With r²SCAN+rVV10, we obtain for YSc2Se3Cl3 in Pmmn, #59 (remark: or more) a hole effective mass in the heaviest direction of 50 m0. Calculations on ZrCoAl in Cmcm, #63 with PBE, from the Fermi surface yield a directionally averaged Drude plasma energy of 3.18 eV. With r²SCAN, of the electrons alone, at long wavelengths, we obtain for rhombohedral CsGeBr3 a birefringence of 0.024 and a refractive index (RI) of 2.274. Calculations on MoO3·H2O in Cc, #9 with derived from perturbation theory for the dielectric response (r²SCAN) yield a largest principal refractive index of 2.17 and a largest principal Born effective charge of Mo of 8.34 e. With r2SCAN, we obtain for ScSiCl in P4/nmm an atomic volume of 19.2 Å^3/atom. Calculations on ThCoC2 in Amm2, #38 with r2SCAN yield an atomic volume of 13.1 Å^3/atom. With r2SCAN, we obtain for GeS in R3m, #160 (remark: without LO-TO splitting) a highest Γ-point phonon frequency of 379 cm⁻¹. With r2SCAN, we obtain for FeB-type YNi in Pnma, #62 a flat-surface solar absorptance of 39 %, a negative of the ratio of the real to the imaginary part of the permittivity at 633 nm of 0.19, a reflectivity R(λ = 633 nm) of 59 %, a visible light transmittance of a film 10 nm thick of 23 %, a difference in %R between polarizations (λ = 633 nm) of 4 points and a mean imaginary relative permittivity ε″ due to interband transitions in the 800–2500 nm range of 39.5.